Calculated properties

Crystal; Space group; Method; Result
V2Ni13; P-1; r2SCAN meta-GGA; "average volume of vanadium atoms by Bader partitioning 9.0 Å3; average volume of nickel atoms by Bader partitioning 10.9 Å3"
Ir₂BaF₁₂; P-1; r2SCAN+rVV10; magnitude of the spin contribution to the iridium magnetic moment in the presence of SOC 0.74 μ_B